* silicon (100) surface in the 2×1 reconstruction with one fluorine atom at each end of every dimer, etch step (*Ge)2(*SiF)SiF + HF(g) → (*Ge)(*SiF)SiF2 + *GeH (HF breaking the Si-Ge back bond; Ge in place of two of the site's Si neighbours), 1.18 nm² slab model: transition-state theory on r²SCAN+rVV10 (remark: this method missed its lab check on barriers) log10 reaction rate (s⁻¹ per free site, from gas, 1 Torr, 25 °C) -13.8, log10 reaction rate (s⁻¹ per free site, from gas, 1 Torr, 250 °C) -6.7, log10 reaction rate (s⁻¹ per free site, from gas, 1 Torr, 600 °C) -2.8, log10 k (k in s⁻¹, reaction from the adsorbed state, 25 °C) -10.8, log10 k (k in s⁻¹, reaction from the adsorbed state, 250 °C) -1.1, log10 k (k in s⁻¹, reaction from the adsorbed state, 600 °C) 4.1
* α-cristobalite SiO2(101) surface with a single-silanol density of 4.9 nm⁻², reaction O-Hf(NEt2)3* + H2S → O-Hf(NEt2)2(SH)* + HNEt2 (co-reactant's ligand exchange; following O-H* + Hf(NEt2)4 → O-Hf(NEt2)3* + HNEt2; the grafted Hf is bonded to one O and one OH of the surface), lateral cell area of 1.63 nm²: transition-state theory on ωB97M-V//r²SCAN+rVV10 (remark: r2SCAN+rVV10 missed its lab check on barriers; a higher saddle may lie on the way; a lower path may exist) base-10 logarithm of the per-site rate (s⁻¹, per free site) of barrier crossing from the gas at 1 Torr and 100 °C -4.5, base-10 logarithm of the per-site rate (s⁻¹, per free site) of barrier crossing from the gas at 1 Torr and 200 °C -3.0, base-10 logarithm of the per-site rate (s⁻¹, per free site) of barrier crossing from the gas at 1 Torr and 300 °C -1.9, base-10 logarithm of the per-site rate (s⁻¹, per free site) of barrier crossing from the gas at 1 Torr and 400 °C -1.2, log10 of the surface reaction rate constant in s⁻¹, starting from the adsorbed state, at 100 °C 0.5, log10 of the surface reaction rate constant in s⁻¹, starting from the adsorbed state, at 200 °C 3.1